Crystal	Space group	Case	Method	Remark	Result
acid-hydrolytic breaking of the Si-H bond of SiH2(SiH3)-H by H3O⁺ in water, a cluster representing silicon	-	3 further explicit waters, etchant at 1 mol/L, direct path with no adduct	PBE0-D3(BJ)/SMD//B3LYP-D4	this method missed its lab check; a structure keeps a stray imaginary mode; probably too high, as the hydronium must stay beside the bond	Gibbs energy of the product complex relative to the separated reactants (25 °C) 2.0 kJ/mol
a free-standing (101) film of 5 cation layers cut from tetragonal (P42/nmc) Hf0.5Zr0.5O2	-	indexed on a 3.6 × 3.6 × 5.2 Å cell, Hf and Zr in alternate planes, with 3 NH3 taken up on each face per 45 Å² cell	LDA on r²SCAN+rVV10 geometries	not checked against measurements; it may have no barrier to the lower form; sensitive to the arrangement of H; only metastable	magnitude of the difference between its faces' vacuum levels 0.07 eV
otherwise clean GaN(10-10) surface	-	reaction CH3* + H* → CH4(g) (recombinative desorption) at two bonded surface atoms (B-CH3 and N-H), 1.32 nm² cell	ωB97M-V//r²SCAN+rVV10	r2SCAN+rVV10 missed its lab check on barriers	activation barrier 2.31 eV; reverse barrier (from the adsorbed products) 2.06 eV
O vacancy with added S near the amorphous SiO2/amorphous InGaZnO4 interface	-	3.3 Å into the amorphous InGaZnO4 from interface 1	TASK	one site in one model; a metastable level in HSE06; the glass itself may hold the carrier; includes a wider rearrangement of the stack; an unsure charge correction; its depth differs with its charge; the same calculation in HSE06 missed its lab check	transition level above valence band of amorphous InGaZnO4 (+3/+2) 0.37 eV
monoclinic ZrO2	P21/c	N on O's site next to Ti on Zr's site, charge -1, on the O site with 4 Zr at 2.15 to 2.27 Å	r²SCAN	such values missed their lab check, which had only other elements	initial-state Zr 3d binding-energy shift from the perfect crystal (one atom 2.6 Å from the defect's centre) -0.46 eV; initial-state Zr 3d binding-energy shift from the perfect crystal (one atom 2.8 Å from the defect's centre) -0.46 eV; initial-state Zr 3d binding-energy shift from the perfect crystal (one atom 3.0 Å from the defect's centre) -0.25 eV
hexagonal lanthanum oxide	-	C on the La site (CLa), charge +1, at a 4-fold site of O, 4-fold site of O and a 4-fold site of O, C1 symmetry, local vibrational mode: the 5th highest of 6, mostly of atoms other than the defect's C	r²SCAN	its lab check passed, but had no case like this; the structure may be metastable in r2SCAN	harmonic wavenumber 661 cm-1; harmonic wavenumber (¹³C in place of ¹²C at the defect's C) 660 cm-1
bare Rh(111) following iodine adsorption, 1.3 × 10¹⁴ cm⁻² I added	-	0.75 nm² cell	r²SCAN+rVV10	its electronic state is in doubt; r2SCAN+rVV10's magnetism here may be an artefact	mean Bader charge (added I bonded to 3 Rh, in an fcc hollow) -0.07 e; mean I-Rh bond length (added I bonded to 3 Rh, in an fcc hollow) 2.656 Å
V_As near the Al2O3/As-terminated In0.5Ga0.5As(001) interface	-	9.7 Å into the In0.5Ga0.5As from interface 1, the upper As-terminated (001) face of In0.5Ga0.5As against Al2O3, at a site bonded to 2 Ga + 2 In	HISS	one site in one model; shallow levels aren't counted	stable charge across the gap of In0.5Ga0.5As 1 e
α-cristobalite SiO2(101) surface with 4.9 single silanol groups per nm²	-	surface O atom (bonded to Si, and to Ti of the adsorbate; 0.3 Å below the adsorbate-free surface's top heavy atom) beside the adsorbed product of the step O-SiMe3* + Ti(OiPr)4 → O-Ti(OiPr)3* + SiMe3(OiPr) (earlier: SiMe3(NMe2) binds at O-H and loses NMe2 as HNMe2), coverage 0.61 per nm²	HSE06 ΔSCF on r²SCAN+rVV10 geometries	its lab check passed, but had no case like this; the product may have lower forms	core-level O 1s binding energy (from the vacuum level of the adsorbate-free surface, calibrated to one measured line) 536.92 eV; core-level O 1s binding-energy shift (relative to the substrate's own line) -1.03 eV
monoclinic hafnium oxide	-	Sn–H defect pair (Sn_{Hf}–H_{i}), net spin 0 μB at charge +1 and 1 μB at charge 0	HISS	one charge is never the lowest (negative U); this method missed its lab check	transition level above valence band (+1/0) 5.21 eV; transition level below conduction band (+1/0) 1.37 eV
H interstitial in amorphous In-Mg-O (In:Mg = 5:1)	-	-	HSE	a learned potential made the glass; not checked against measurements; the RPA puts such levels lower in energy	standard deviation over samples of the transition level (+1/-1, between each charge's most stable site, counting only the hydride at -1) 0.10 eV
4H-SiC	P63mc	F on C's site next to vanadium (V, which isn't a vacancy) on Si's site, 4H polytype, charge +3, spin 1/2, on the quasi-cubic site of C and the quasi-cubic site of Si, about C1 symmetry, nucleus: F with 1 Si at 1.82 Å, part of the defect, 2.82 Å from the atom with the most spin	DD-PBE0 on HSE06 geometries	rough, as it's sensitive to the k-mesh	isotropic ¹⁹F hyperfine coupling a 4.12 MHz; axial ¹⁹F hyperfine coupling b (A∥ = a + 2b) 2.05 MHz
Si0.5Ge0.5(100)-(2×1), with one Cl on each dimer atom	-	Ru atom (bonded to 4 O) of intact adsorbed RuO4, coverage 0.82 per nm²	r²SCAN ΔSCF on r²SCAN+rVV10 geometries	not checked against measurements; one random arrangement of the alloy; at best metastable, as a reacted form is lower; a bond of the surface opens; less sure for a transition metal in a compound	initial-state part of the Ru 3d5/2 shift (relative to Ru bonded to 4 O in gaseous RuO4) -2.21 eV
OH-terminated amorphous InGaZnO4 (6.9 OH nm⁻²)	-	band of the symmetric Si-Cl stretch of Cl bonded to Si (mixed with the Si-Si stretch of Si bonded to three Cl and Si; the highest in wavenumber of 3 such; one mode per cell) at the reacting site after the step O-H* + Si2Cl6 → O-Si(SiCl3)Cl2* + HCl (SiCl3 = trichlorosilyl), 1.2 nm² cell	GGA-PBEsol	not checked against measurements; one small patch, and a learned potential made the glass; the product may have lower forms	infrared intensity (per cell, field normal to the surface) 1.0 km/mol
clean GaP(110) surface	-	etch step CF3I(g) → CF2 (on 1 Ga) + F (on 1 Ga) + I (on 1 P) (CF3I breaking its C-I bond), 1.25 nm² cell	HSE06-D3(BJ)//r²SCAN+rVV10	not checked against measurements	adsorption energy before reaction (negative if bound) -0.75 eV; reaction energy (from the separated reactants to the product) -0.45 eV
niobium disilicide (NbSi2)	P6_222	isolated 2.2 nm thick (0001) slab, 10 atomic layers, 300 K, current along [11-20]	PBEsol + non-self-consistent spin-orbit coupling on rescaled r²SCAN geometries	not checked against measurements	ballistic conductance per width (Fermi level shifted by -0.2 eV) 9.99 G₀/nm; ballistic conductance per width (Fermi level shifted by -0.1 eV) 10.6 G₀/nm; ballistic conductance per width (Fermi level shifted by +0.1 eV) 10.3 G₀/nm; ballistic conductance per width (Fermi level shifted by +0.2 eV) 9.66 G₀/nm